First-principles data

Calculations on orthorhombic Mo6Ta2TiZr (space group No. 38) (-1.5% biaxial strain in the (001) plane) with DFT (PBEsol) yield a volume per atom of 16.0 Å^3/atom. With DFT (PBEsol), we obtain for D022 VAl3 (space group I4/mmm) (-0.5% biaxial strain in the (110) plane) a volume per atom of 14.3 Å^3/atom.